First-principles data

With r²SCAN on HSE06 geometries, we obtain for V$_{\mathrm{O}}$ in cubic Y$_{2}$O$_{3}$ (space group Ia-3) (charge -1, spin 1/2, about C1 symmetry, nucleus: O with 4 Y at 2.21 to 2.33 Å, 2.33 Å from the atom with the most spin) a ¹⁷O quadrupole coupling constant of -1.06 MHz and a Voronoi spin population of the atom of 0.055 electrons.
With transition-state theory on optB88-vdW//r²SCAN+rVV10, we obtain for H2 adsorbed on non-crystalline Si$_{3}$N$_{4}$ with 4.3 NH$_{2}$ and 4.3 NH groups per square nanometre and WF$_{5}$ grafted onto N by reaction of WF$_{6}$ with a surface N-H group (HF released) (in-plane cell area 1.16 nm²) (remark: not checked against measurements; one patch of a glass that a learned potential made; the precursor's own reaction is doubtful; the slab has a lower form) an Arrhenius parameter E$_{a}$ of molecular desorption at 250 °C of 0.02 eV, a log10(k$_{des}$/s⁻¹) for molecular desorption at 150 °C of 12.6, a log10(k$_{des}$/s⁻¹) for molecular desorption at 250 °C of 12.7, a log10(k$_{des}$/s⁻¹) for molecular desorption at 350 °C of 12.7 and a log10(k$_{des}$/s⁻¹) for molecular desorption at 450 °C of 12.7.